DFT results

Compound & System & Method & Remark & Infrared intensity (per cell, field normal to the surface) [km/mol] \\
\hline
α-cristobalite SiO2(101) with 4.9 single silanols per nm² & band of the bend of OH bonded to Si (mixed with the Si-O stretch of OH bonded to Si; motion of the slab's own bonds; the lower in wavenumber of 2 such; one mode per cell) at the reacting site before the step O-SiMe3* + Al2Me6 → O-Al2Me5* + SiMe4 (earlier: SiMe3(NMe2) binds at O-H and loses NMe2 as HNMe2), 1.6 nm² cell & r2SCAN+rVV10 & not checked against measurements & 7.4 \\